Task: estimate the TPSS result for Zn at the Si position in PdRuGeSi [Pmn21] (1 in 8) (remark: doubtful: it includes the strain energy of another functional's geometry).
Answer: substitution energy 1.44 eV

Q: What does DFT (PBEsol) give for Pt at the Ag position (next to 3 Te) in ordered RbAgSe0.5Te0.5 [P-6m2] (1 in 8)?
A: The substitution energy is 0.40 eV.

Q: What does HSE06 hybrid DFT give for Ca substituting for Ba (next to 6 Au and 12 Pt) in Ba2Pt5Au5 [Pmmm] (1 in 4)?
A: The substitution energy is 0.26 eV.

Task: estimate the DFT (PBEsol) result for I at the Se position (next to 2 Hg and 2 Zn) in Zn2HgSSe2 [Imm2] (1 in 10).
Answer: substitution energy 0.89 eV

Q: What does TM give for Al at the Pt position (site 1 of 3) in Pt4Zr3 [R-3] (1 in 16) (remark: doubtful: it includes the strain energy of another functional's geometry)?
A: The substitution energy is 1.28 eV.

Q: What does HSE06 hybrid DFT give for Y substituting for Sc in LaLuSc2O6 [Imm2] (1 in 6)?
A: The substitution energy is 0.76 eV.

Q: What does r2SCAN+D3(BJ) give for Ga at the Si position (site 4 of 7) in GeSi7C7Sn [P3m1] (1 in 21)?
A: The substitution energy is -0.89 eV.

Q: What does r2SCAN meta-GGA give for Sn at the Bi position in TaBiO4 [Pnc2] (1 in 4)?
A: The substitution energy is 0.42 eV.

Q: What does DFT (PBEsol) give for Pd at the Ru position (14-fold site) in Al4NiPtRu2 [P4mm] (1 in 8) (remark: doubtful)?
A: The substitution energy is -0.75 eV.

Task: estimate the PET-OMat-S (machine-learned potential) result for Zn substituting for Au (next to 6 Au and 6 Cu) in Au7Cu2 [P-31m] (1 in 21).
Answer: substitution energy -0.47 eV

Task: estimate the BEEF-vdW result for Pb at the Al position (site 3 of 4) in ZrHf2Al4C6 [R3m] (1 in 16) (remark: doubtful: it includes the strain energy of another functional's geometry).
Answer: substitution energy 3.96 eV

Q: What does vdW-DF-cx give for Sc at the Zr position in ZnZrY [Cmcm] (1 in 12) (remark: doubtful: it includes the strain energy of another functional's geometry)?
A: The substitution energy is -0.20 eV.

Task: estimate the DFT (PBEsol) result for Ge at the Ga position (site 2 of 2) in ordered In1.5Ga0.5O3 [R-3] (1 in 4) (remark: doubtful).
Answer: substitution energy 0.82 eV

Task: estimate the r2SCAN+SOC result for Al at the Ge position in Mo4VGeSi2 [C2/c] (1 in 4) (remark: doubtful: it includes the strain energy of another functional's geometry).
Answer: substitution energy -0.45 eV

Task: estimate the HSE06 hybrid DFT result for Fe at the Co position in Al5CoSc [P4/mmm] (1 in 4).
Answer: substitution energy 1.37 eV

Task: estimate the HSE06 hybrid DFT result for Zn at the Cu position in CuTi5Sb2 [C2/c] (1 in 4).
Answer: substitution energy -0.54 eV